First-principles data

Cs2CuF6 (No. 225), Rb on the Cs site, with 12.5% rubidium; DFT (LDA); net spin moment of the cell: 0.000 μB; largest spin moment on one atom: 0.000 μB
GeSi3 (No. 156), neutral Si vacancy defect (next to 3 Ge and 1 Si), 36-atom host supercell; DFT-HSE06; net spin moment of the cell: 0.000 μB; largest spin moment on one atom: 0.000 μB
zinc-blende TiC (F-43m), B substituting for C, 1 in 16; DFT-PBE (remark: doubtful); net spin moment of the cell: 0.332 μB; largest spin moment on one atom: 0.065 μB
HfZr2TiO8 (No. 35), neutral O vacancy defect (site 2 of 4), 24-atom host supercell; DFT-PBE; net spin moment of the cell: 0.000 μB; largest spin moment on one atom: 0.000 μB
HfSSe (No. 156), P on the Se site, on 1 of 9 sublattice sites; DFT (LDA) (remark: doubtful); net spin moment of the cell: 0.002 μB; largest spin moment on one atom: 0.000 μB
LaYAl2O6 (R32), neutral La vacancy, 40-atom cell; DFT-PBEsol; net spin moment of the cell: 2.979 μB; largest spin moment on one atom: 0.321 μB
NaLaO2 (No. 141), Cd on the Na site, on 1 of 8 sublattice sites; DFT-PBE (remark: doubtful); net spin moment of the cell: 0.108 μB; largest spin moment on one atom: 0.017 μB
In2Ga2SSe3 (No. 156), Pb on the Ga site (next to 1 In and 3 Se), ε_biaxial = +1%, strain plane (0001) in the ordered-cell basis, doping level 1/8; DFT (LDA) (remark: doubtful: the moment doesn't fit the electron count, so bands are partly filled on this k-mesh); net spin moment of the cell: 0.555 μB; largest spin moment on one atom: 0.123 μB
InGa7N8 (No. 156), neutral N vacancy defect (site 3 of 8), 48-atom host supercell; DFT (LDA) (remark: doubtful); net spin moment of the cell: 0.370 μB; largest spin moment on one atom: 0.031 μB
GeSiO4 (No. 65), Fe on the Ge site, on 1 of 4 sublattice sites; DFT-PBE; net spin moment of the cell: 1.999 μB; largest spin moment on one atom: 1.585 μB
La5LuO9 (Cm), N substituting for O (site 2 of 9), 5.56% N; DFT (LDA); net spin moment of the cell: 1 μB; largest spin moment on one atom: 0.249 μB
WMo3S8 (No. 25), neutral Mo vacancy defect (site 3 of 3), 24-atom host supercell; vdW-DF (remark: doubtful: the moment doesn't fit the electron count, so bands are partly filled on this k-mesh); net spin moment of the cell: 1.843 μB; largest spin moment on one atom: 0.269 μB
BP, S substituting for P in a sheet, 1 in 16; DFT (LDA) (remark: doubtful: the moment doesn't fit the electron count, so bands are partly filled on this k-mesh); net spin moment of the cell: 0.506 μB; largest spin moment on one atom: 0.061 μB
MgCdSSe (No. 160), As on the S site, on 1 of 7 sublattice sites; DFT-r2SCAN; net spin moment of the cell: 1 μB; largest spin moment on one atom: 0.317 μB
Al4N3P (No. 6), Si on the N site (site 1 of 3), ε_biaxial = +1.5%, strain plane (001) in the ordered-cell basis, doping level 1/12; DFT-PBE (remark: doubtful: the moment doesn't fit the electron count, so bands are partly filled on this k-mesh); net spin moment of the cell: 0.623 μB; largest spin moment on one atom: 0.076 μB
Cs4HfZrI12 (R-3m), neutral Cs vacancy (site 1 of 2), 36-atom cell; DFT-PBE (remark: doubtful); net spin moment of the cell: 0.493 μB; largest spin moment on one atom: 0.077 μB
Mg3Zn3S5Se (P3m1), neutral Zn vacancy (next to 4 S), 36-atom cell; DFT-PBE (remark: doubtful: the moment doesn't fit the electron count, so bands are partly filled on this k-mesh); net spin moment of the cell: 1.559 μB; largest spin moment on one atom: 0.208 μB
GaAl3N4 (No. 156), neutral Ga vacancy defect, 32-atom supercell at +3% (0001) epitaxial strain; DFT-PBEsol (remark: doubtful: the moment doesn't fit the electron count, so bands are partly filled on this k-mesh); net spin moment of the cell: 2.121 μB; largest spin moment on one atom: 0.441 μB
NiCu2 (Fm-3m), Al substituting for Ni, 1 in 8; DFT-PBE (remark: doubtful: the moment doesn't fit the electron count, so bands are partly filled on this k-mesh); net spin moment of the cell: 0.816 μB; largest spin moment on one atom: 0.084 μB
H12CrN4Cl2I (No. 12), Se on the Cl site, on 1 of 4 sublattice sites; DFT-PBE; net spin moment of the cell: 5 μB; largest spin moment on one atom: 2.783 μB
SnZrS2Se2 (No. 156), Nb on the Sn site, on 1 of 4 sublattice sites; vdW-DF2 (remark: doubtful: the moment doesn't fit the electron count, so bands are partly filled on this k-mesh); net spin moment of the cell: 0.555 μB; largest spin moment on one atom: 0.237 μB
InGa2AlO6 (No. 146), Hg on the Al site, on 1 of 4 sublattice sites; revPBE; net spin moment of the cell: 1 μB; largest spin moment on one atom: 0.118 μB
InGa3N4 (No. 7), C on the N site (site 4 of 4), with 6.25% carbon; DFT-PBE (remark: doubtful); net spin moment of the cell: 0.386 μB; largest spin moment on one atom: 0.075 μB
CoPtCu6 (No. 123), neutral antisite Cu on the Pt sublattice, 32-atom host supercell; DFT-PBE; net spin moment of the cell: 5.431 μB; largest spin moment on one atom: 1.531 μB
Hf2ZrS2Se4 (Cm), As substituting for S, 1 in 6; r²SCAN+D3(BJ) (remark: doubtful); net spin moment of the cell: 0.250 μB; largest spin moment on one atom: 0.053 μB
MgScGaO4 (No. 160), neutral antisite Mg on the Ga sublattice, 28-atom host supercell; DFT-PBE; net spin moment of the cell: 1 μB; largest spin moment on one atom: 0.225 μB
Rb2Mg2SbBi (No. 99), Na on the Mg site, on 1 of 8 sublattice sites; MS2 (remark: doubtful); net spin moment of the cell: 0.232 μB; largest spin moment on one atom: 0.066 μB
SrHfO3 (Imma), K substituting for Sr, 1 in 6; DFT-PBE (remark: doubtful: the moment doesn't fit the electron count, so bands are partly filled on this k-mesh); net spin moment of the cell: 0.790 μB; largest spin moment on one atom: 0.057 μB
Al6As5Sb (No. 156), neutral Al vacancy defect (site 4 of 6), 36-atom host supercell; DFT-PBE; net spin moment of the cell: 0.956 μB; largest spin moment on one atom: 0.071 μB
WMoS2Te2 (No. 8), Sb on the Mo site, on 1 of 6 sublattice sites; r²SCAN+rVV10; net spin moment of the cell: 0.970 μB; largest spin moment on one atom: 0.244 μB
rock-salt MgS (No. 225), neutral Mg self-interstitial, 54-atom host supercell; PBE+D3(BJ) (remark: doubtful: the moment doesn't fit the electron count, so bands are partly filled on this k-mesh); net spin moment of the cell: 1.249 μB; largest spin moment on one atom: 0.036 μB
Ba2SrTi3O9 (No. 38), N on the O site (site 3 of 5), with 5.56% nitrogen; DFT-PBE; net spin moment of the cell: 1 μB; largest spin moment on one atom: 0.819 μB